Simulation summary

| Compound | Space group | System | Functional | Result |
|---|---|---|---|---|
| KBe2BO3F2 | R32 | R32 phase prior to relaxation | SevenNet-0 (machine-learned potential) | ΔE (vs. R-3c phase) -0.02 meV/atom |
| zirconium niobium silicide (ZrNb3Si4) | Pmm2 | - | PBEsol | calculated Eg 0.0 eV |